Calculated properties

EuNi2Cu3 (No. 191) by r2SCAN -> interband ε2 (3 eV) 12, interband ε2 (5 eV) 4.8
Ca3Pd3Ga8 (No. 12) by r2SCAN -> energy of formation -0.6 eV/atom
GdHBrCl (No. 164) by r²SCAN+rVV10 -> field gradient Vzz (Cl) 0.23 ×10²¹ V/m², field gradient's asymmetry (Cl) 0.03, quadrupole coupling size (Cl) 0.461 MHz, highest NQR line (Cl) 0.231 MHz
PrB4 (P4/mbm) by r2SCAN -> colour CIELAB (L*) 64, colour CIELAB (a*) 6, colour CIELAB (b*) 1, colour CIELAB (C*) 7